Computed values

formula	case	method	remark	insertion energy at the transition state of the easiest hop, with respect to bulk Na [eV]
single interstitial Na atom in a-Ta₅₀Si₂₀N₃₀	relaxed from the largest voids, mean over sites	r²SCAN	this method missed its lab check; a learned potential made the glass; some hops don't start from their lowest state; an estimate, as the glass settled further at some sites; single hops understate the barrier to diffusion	3.10